At the r2SCAN+SOC level, a neutral In-on-Ag antisite in ScAg2In in Fm-3m (64-atom cell, from the pure elements) (remark: doubtful) shows an E_f of 0.15 eV. At the optB88-vdW level, a neutral tungsten vacancy (V_W) in tetragonal WPt₆Ag in P4/mmm (32-atom simulation cell, with respect to the elemental phases) (remark: doubtful: it includes the strain energy of another functional's geometry) shows an E_f of 1.48 eV. At the SevenNet-0 (machine-learned potential) level, neutral interstitial vanadium in trigonal VSiC₂ in P3m1 (48-atom simulation cell, with respect to the elemental phases) shows an E_f of -1.55 eV. According to r2SCAN+SOC, neutral antisite tellurium on the antimony sublattice (Te_Sb) in monoclinic Na₂AcSbTe₄ in P2/m (32-atom simulation cell, with respect to the elemental phases) (remark: doubtful: it includes the strain energy of another functional's geometry) has an E_f of 1.28 eV. According to r2SCAN+rVV10, a neutral cobalt vacancy (V_Co) in tetragonal CoAl₅ in I4/mcm (24-atom host supercell, Al-rich regime) has an E_f of 1.42 eV. At the MACE-MPA-0 (machine-learned potential) level, a neutral Pt-on-Co antisite in Sc2Co3Pt in R-3m (24-atom cell, from the pure elements) shows an E_f of -1.00 eV. At the HSE06+D3(BJ) level, neutral interstitial sulfur (Sᵢ) in trigonal ZrSn₄S₇Se₃ in P3m1 (45-atom simulation cell, with respect to the elemental phases) (remark: doubtful: it includes the strain energy of another functional's geometry) shows an E_f of 0.65 eV. At the r2SCAN level, neutral interstitial cadmium (Cdᵢ) in monoclinic CdSn₅Te₆ in C2/m (36-atom simulation cell, with respect to the elemental phases) (remark: doubtful) shows an E_f of 1.49 eV. According to PBEsol, a neutral Zn vacancy (next to 4 Se) in Cd3Zn2Se4Te in R3m (40-atom cell, from the pure elements) (remark: doubtful) has an E_f of 2.80 eV. According to LDA, a neutral silicon vacancy (V_Si) (site 1 of 2) in a sheet of SiAs₂ (silicon diarsenide) (48-atom host supercell, As-rich regime) (remark: doubtful: it includes the strain energy of another functional's geometry) has an E_f of 2.52 eV. According to r2SCAN, neutral antisite hafnium on the gallium sublattice (Hf_Ga) in trigonal HfVGaN in P3̄m1 (32-atom simulation cell, with respect to the elemental phases) has an E_f of 1.17 eV. At the r2SCAN level, a neutral tin vacancy (V_Sn) in orthorhombic Zr₅Zn₂Sn in Fmmm (32-atom simulation cell, with respect to the elemental phases) (remark: doubtful: it includes the strain energy of another functional's geometry) shows an E_f of 3.81 eV. According to PET-OMAD-S (machine-learned potential), neutral interstitial hydrogen (Hᵢ) in monoclinic CdHg₅STe₅ in Cm (36-atom simulation cell, with respect to the elemental phases) has an E_f of 0.11 eV. At the AM05 level, a neutral oxygen vacancy (V_O) in tetragonal LiO (dilithium peroxide) in P4₂/mnm (32-atom host supercell, Li-rich regime) (remark: doubtful: it includes the strain energy of another functional's geometry) shows an E_f of -2.17 eV. According to rMS-RPBEl, neutral antisite arsenic on the antimony sublattice (As_Sb) (site 4 of 4) in monoclinic ordered InP₀.₁₂₅As₀.₃₇₅Sb₀.₅ in Pm (32-atom simulation cell, with respect to the elemental phases) (remark: doubtful: it includes the strain energy of another functional's geometry) has an E_f of -0.33 eV. According to PBEsol, a neutral calcium vacancy (V_Ca) in cubic CaTcF₆ in Fm3̄m (32-atom simulation cell, with respect to the elemental phases) has an E_f of 6.97 eV.